First-principles data

* S substituted for the threefold-coordinated N of a dangling bond backed by three Ga, near the interface of SiO2 with the polar faces of GaN, 1.1 Å from the SiO2/N-face GaN(000-1) interface (interface 2), on the GaN side: HSE (remark: one site in one model) total spin moment in charge state +1 1 Bohr magnetons, closest-neighbor bond length of the S atom, to Ga, charge state +1 2.220 Å, intrinsic atomic orbital charge, S atom, q = +1 -0.14 e, largest atomic Hirshfeld spin population, on O, charge state +1 0.76 Bohr magnetons
* nitrogen substituting for oxygen together with added fluorine near the amorphous SiO2/amorphous InGaZnO4 interface, at a depth of 1.3 Å in amorphous InGaZnO4 from interface 1: HSE (remark: one site in one model; its depth differs with its charge) total spin moment in charge state +2 2 Bohr magnetons, largest atomic Hirshfeld spin population, on N, charge state +2 1.02 Bohr magnetons
* C on O's site with added H near the interface of amorphous SiO2 on β-Ga2O3(-201), 3.2 Å into the β-Ga2O3 from interface 1: HSE (remark: one site in one model) total spin moment in charge state +4 1 Bohr magnetons, largest atomic Hirshfeld spin population, on C, charge state +4 0.33 Bohr magnetons
* O vacancy near the interface of amorphous HfO2 on one-layer WSe2, a-HfO2 side, 2.0 Å from interface 1, site with 3 Hf nearest neighbors: HSE06+D3(BJ) (remark: one site in one model) total spin moment in charge state 0 0.00 Bohr magnetons, minimum hafnium–hafnium separation across the vacancy in the 0 charge state 3.17 Å
* regular Si-Si bond with added H and OH near the interface of SiO2 on Si(001), at a depth of 0.2 Å in amorphous SiO2 from interface 2: HSE (remark: one site in one model; its depth differs with its charge) total spin moment in charge state 0 0.00 Bohr magnetons
* O vacancy with added 2 H near the interface of amorphous Al2O3 on ZnO(11-20), located in ZnO, interface 1 at a distance of 0.5 Å: HSE (remark: one site in one model) total spin moment in charge state +1 1 Bohr magnetons, largest atomic Hirshfeld spin population, on H, charge state +1 0.21 Bohr magnetons
* Si on Hf's site near the interface of amorphous HfO2 on amorphous InGaZn4O7, 2.5 Å into the amorphous HfO2 from interface 1, at a site bonded to 7 O: HSE (remark: one site in one model) total spin moment in charge state +1 1 Bohr magnetons, closest-neighbor bond length of the Si atom, to O, charge state +1 1.607 Å, intrinsic atomic orbital charge, Si atom, q = +1 1.69 e, largest atomic Hirshfeld spin population, on O, charge state +1 0.71 Bohr magnetons
* Si dangling bond (backed by one Ge, one O and one Si) with B in place of the Si near the interface of HfO2/SiO2 on Si0.5Ge0.5(001) strained to Si, 0.6 Å from interface 1 into the Si0.5Ge0.5, whose upper (001) face abuts SiO2: HSE (remark: one site in one model) total spin moment in charge state 0 0.00 Bohr magnetons, closest-neighbor bond length of the B atom, to O, charge state 0 1.355 Å, intrinsic atomic orbital charge, B atom, q = 0 0.05 e
* CH3_Se defect in free-standing single-layer 2H-MoSe2: HSE (remark: the same atoms are lower as another defect; such sites, shapes and spins missed their lab check) net spin polarization N_↑ − N_↓ in the +1 charge state 0.0 Bohr magnetons, net spin polarization N_↑ − N_↓ in the 0 charge state 1 Bohr magnetons
* tungsten substituting for gallium together with added hydrogen near the amorphous HfO2/amorphous InGaZnO4 interface, at a depth of 1.4 Å in amorphous InGaZnO4 from interface 1: HSE (remark: one site in one model) total spin moment in charge state +2 0.00 Bohr magnetons
* O vacancy near the interface of amorphous SiO2 on one-layer MoS2, a-SiO2 side, 6.5 Å from interface 2, site with 2 Si nearest neighbors: HSE06+D3(BJ) (remark: one site in one model) total spin moment in charge state +2 0.00 Bohr magnetons, minimum silicon–silicon separation across the vacancy in the +2 charge state 3.39 Å
* one HCl molecule on free-standing monolayer H-phase MoS2 with a seven-atom vacancy of one Mo and its six S neighbours, dissociative adsorption, chemisorbed: RPBE-D3(0) on r2SCAN+rVV10 geometries (remark: one such state, which may not be the lowest) total magnetic moment μ_tot (spin contribution) 2 Bohr magnetons, magnitude of the largest atomic moment opposing the main one, in its PAW sphere 0.12 Bohr magnetons, maximum local moment magnitude, PAW-sphere integrated 0.48 Bohr magnetons
* Ga substituting for Al near the interface of Al2O3 with the cation-terminated In0.5Ga0.5As(001) surface, 3.3 Å into the amorphous Al2O3 from interface 2, the lower cation-terminated (001) face of In0.5Ga0.5As against Al2O3, at a site bonded to 5 O: HSE (remark: one site in one model) total spin moment in charge state 0 0.00 Bohr magnetons, closest-neighbor bond length of the Ga atom, to O, charge state 0 1.786 Å, intrinsic atomic orbital charge, Ga atom, q = 0 1.13 e
* V_O with 2 N substituting for 2 adjacent O, near the amorphous Al2O3/amorphous InGaZnO4 interface, at a depth of 6.4 Å in amorphous InGaZnO4 from interface 1: HSE (remark: one site in one model) total spin moment in charge state +5 1 Bohr magnetons, largest atomic Hirshfeld spin population, on N, charge state +5 0.52 Bohr magnetons
* OH on S's site in free-standing monolayer MoSSe (Janus 2H): HSE (remark: such sites, shapes and spins missed their lab check) net spin polarization N_↑ − N_↓ in the +1 charge state 0.0 Bohr magnetons, net spin polarization N_↑ − N_↓ in the 0 charge state 1 Bohr magnetons
* Ga on Hf's site near the interface of amorphous HfO2 on amorphous InGa3Zn2O8, 5.8 Å into the amorphous HfO2 from interface 2, at a site bonded to 7 O: HSE (remark: one site in one model) total spin moment in charge state -1 0.00 Bohr magnetons, closest-neighbor bond length of the Ga atom, to O, charge state -1 1.890 Å, intrinsic atomic orbital charge, Ga atom, q = -1 1.04 e
* nitrogen substituting for oxygen together with added hydrogen near the amorphous HfO2/amorphous In2O3 interface, at a depth of 2.3 Å in amorphous In2O3 from interface 1: HSE (remark: one site in one model; the passivant doesn't stay bonded at the defect) total spin moment in charge state +3 1 Bohr magnetons, largest atomic Hirshfeld spin population, on N, charge state +3 0.54 Bohr magnetons
* a Ge vacancy near the interface of SiO2 on Ge(001), 7.7 Å into the Ge from interface 1, at a site bonded to 4 Ge: HSE (remark: one site in one model) total spin moment in charge state -4 0.00 Bohr magnetons, minimum germanium–germanium separation across the vacancy in the -4 charge state 3.04 Å
* Al_Si near the Si4O5N2/Si(001) interface, a-Si4O5N2 side, 1.5 Å from interface 2, local coordination 1 N + 3 O: HSE (remark: one site in one model) total spin moment in charge state -1 0.00 Bohr magnetons, closest-neighbor bond length of the Al atom, to O, charge state -1 1.704 Å, intrinsic atomic orbital charge, Al atom, q = -1 1.31 e
* (V_N + F) complex near the h-BN/monolayer-MoS2 interface, 1.8 Å into the h-BN from interface 1: HSE06+D3(BJ) (remark: one site in one model) total spin moment in charge state +2 0.00 Bohr magnetons, closest-neighbor bond length of the F atom, to B, charge state +2 1.504 Å, intrinsic atomic orbital charge, F atom, q = +2 -0.16 e
* interstitial O near the interface of amorphous HfO2 on amorphous In3GaZn2O8, 1.0 Å into the amorphous HfO2 from interface 1, bonded to 2 Hf + 1 O + 1 Zn at charge +2, bonded to 1 Hf + 1 In + 1 Zn at charge -2: HSE (remark: one site in one model) total spin moment in charge state -1 1 Bohr magnetons, closest-neighbor bond length of the O atom, to Zn, charge state -1 2.063 Å, intrinsic atomic orbital charge, O atom, q = -1 -0.70 e, largest atomic Hirshfeld spin population, on O, charge state -1 0.60 Bohr magnetons
* one P atom interacting with a free-standing 1H-WS2 monolayer containing one V_S on its top face, from-below landing configuration: RPBE-D3(0) on r2SCAN+rVV10 geometries total magnetic moment μ_tot (spin contribution) 1 Bohr magnetons
* Ga at the As site near the interface of pseudomorphic In0.5Ga0.5As on an InP(001) substrate, z = 1.0 Å into In0.5Ga0.5As, with z = 0 at interface 1, site surrounded by 1 Ga and 3 In nearest neighbours: HSE (remark: one site in one model) total spin moment in charge state -1 1 Bohr magnetons, shortest bond length of the Ga atom, to Ga, charge state -1 2.398 Å, intrinsic atomic orbital charge, Ga atom, q = -1 -0.39 e, largest atomic Hirshfeld spin population, on Ga, charge state -1 0.23 Bohr magnetons
* O dangling bond (backed by one Ge) with added H near the interface of GeO2 on Ge(001), at a depth of 5.0 Å in amorphous GeO2 from interface 2: HSE (remark: one site in one model) total spin moment in charge state 0 0.00 Bohr magnetons